Calculated properties

Calculations on tetragonal Ba₂Ca₂Sb₂O (space group I4/mmm) with r²SCAN + spin-orbit coupling (remark: The undoped crystal's own electrons and holes change the coefficient by 10 μV/K or more up to 10¹⁸ per cm³ at 600 K and up to 10¹⁹ at 900 K, and the second set's often at heavier doping and lower temperature too. Those values hang on the gap, and on giving electrons and holes the same relaxation time. r2SCAN usually makes a gap too narrow. HSE06 gives these bands a gap of 0.72 eV) yield a undoped Seebeck coefficient with scattering by density of states (300 K) of -261 μV/K, a undoped Seebeck coefficient with scattering by density of states (600 K) of -171 μV/K and a undoped Seebeck coefficient with scattering by density of states (900 K) of -136 μV/K. With r²SCAN + spin-orbit coupling, we obtain for holes in wurtzite BeO (space group P63mc) a Seebeck coefficient at 600 K (doping 1e+18 per cm³) of 761 μV/K, a Seebeck coefficient at 600 K (doping 1e+19 per cm³) of 563 μV/K, a Seebeck coefficient at 600 K (doping 1e+20 per cm³) of 368 μV/K and a Seebeck coefficient at 600 K (doping 1e+21 per cm³) of 187 μV/K. Calculations on Ti₂ZnN MAX phase with r2SCAN yield a highest mode slope of 4.4 cm-1/GPa, a highest mode Gruneisen parameter of 1.09, a least Gruneisen parameter of modes from 50 cm-1 of 0.6 and a bulk modulus of 152 GPa. With r²SCAN+rVV10, we obtain for orthorhombic BaSrMnSe₃ (space group Pnma) (at a temperature of 600 K) a frequency below which heat is carried (50%) of 40 cm-1 and a frequency below which heat is carried (90%) of 101 cm-1.